DFT results

compound & case & theory & remark & equilibrium charge state with E$_{F}$ = E$_{VBM}$ of GaN [e] & stable charge state for the Fermi level at the GaN conduction band minimum [e] \\
\hline
near-interface H_i at the GaN(0001)/pseudomorphic Al$_{0.25}$Ga$_{0.75}$N interface & 2.5 Å into the Al0.25Ga0.75N from interface 1, the Ga face, (0001), of GaN against Al0.25Ga0.75N, bonded to 1 Ga + 1 N at charge +1, bonded to 1 Al + 2 Ga at charge -1 & HSE06 hybrid DFT & one site in one model; shallow levels aren't counted; its depth differs with its charge & 1 & -1 \\
O vacancy near the interface of a SiO$_{2}$ layer on the polar faces of GaN & N-face (000-1) GaN/a-SiO$_{2}$ interface 2, site 4.1 Å into the SiO$_{2}$, bonded to 2 Si & r2SCAN meta-GGA & one site in one model; shallow levels aren't counted & 2 & 0.00 \\
•N≡Ga3 center near the interface of Al$_{2}$SiO$_{5}$ on GaN(0001) & 1.2 Å deep in GaN, interface 2, N-face (000-1) GaN/Al$_{2}$SiO$_{5}$ & HSE06 hybrid DFT & one site in one model; shallow levels aren't counted & 1 & -1 \\
N vacancy near the interface of a Si$_{3}$N$_{4}$ layer on the polar faces of GaN & GaN (0001) Ga-face against Si$_{3}$N$_{4}$, interface 1, 1.4 Å into GaN, site bonded to 4 Ga & HISS & one site in one model; shallow levels aren't counted & 3 & -1 \\
near-interface H_i at the GaN(0001)/Al$_{2}$O$_{3}$ interface & N-face (000-1) GaN/Al$_{2}$O$_{3}$ interface 2, 0.8 Å on the GaN side, bonded to 1 N in charge state +1, to 3 Al in charge state -1 & HSE06 hybrid DFT & one site in one model; shallow levels aren't counted; its depth differs with its charge & 1 & -1 \\
unsaturated bond on a Ga atom bonded to three N atoms, close to the interface of HfO$_{2}$ on GaN(0001) & 0.7 Å deep in GaN, interface 1, Ga-face (0001) GaN/HfO$_{2}$ & r2SCAN meta-GGA & one site in one model; shallow levels aren't counted & 1 & 0.00 \\